First-principles data

r2SCAN run on tau1-Fe3Al3Si2 finished: largest atomic moment = 1.33 μB, magnetisation = 0.00 T, size of the spin polarisation at Fermi level = 0.00 %, lead of parallel spins over the best other order = -12 meV per magnetic atom
r2SCAN run on barium ozonide (BaO6) [P41212] finished: largest atomic moment = 0.31 μB, magnetisation = 0.00 T, lead of parallel spins over the best other order = -1 meV per magnetic atom
HSE06 run on ilmenite-type NiMnO3 [R-3] finished: largest atomic moment = 2.56 μB, magnetisation = 0.25 T, lead of parallel spins over the best other order = -70 meV per magnetic atom [experimental value: ordered moment 2.2 μB (for Mn, neutron diffraction), saturation magnetisation 0.126 T (ilmenite, 298 K)]
r2SCAN run on FeGaAlSe4 [P3m1] finished: largest atomic moment = 3.41 μB, magnetisation = 0.00 T, lead of parallel spins over the best other order = -40 meV per magnetic atom